Calculations on MoO(HCl)NCl<sub>3</sub>(ads) on β-Mo<sub>2</sub>N(001) (Mo/N-term.) with rev-vdW-DF2 (remark: some starts fell apart, so it may be short-lived) yield an internal Mo-N bond length of the adsorbate of 2.05 angstrom and an internal Mo-O bond length of the adsorbate of 1.90 angstrom.